HfZrSiGe (Pmn2₁), (100) face, 3.8 Å slab; PBE; electronic DOS in a window of about ±0.2 eV centered on the Fermi energy: 0.633 states/eV per atom
Nb₂N₃ (P3̄m1); r2SCAN; electronic DOS in a window of about ±0.2 eV centered on the Fermi energy: 0.389 states/eV per atom